First-principles data

| Crystal | Functional | log10 of the forward rate constant in s⁻¹ at 200 °C | log10 of the forward rate constant in s⁻¹ at 300 °C | log10 of the forward rate constant in s⁻¹ at 400 °C | log₁₀(k_−1/s⁻¹), reverse step, per site with θ = 1 for each reacting adsorbate, T = 300 °C |
|---|---|---|---|---|---|
| the reaction CH2OH* → CHOH* + H* on Ir(111) | harmonic transition-state theory on RPBE//rev-vdW-DF2 | 8.6 | 9.3 | 9.9 | 3.5 |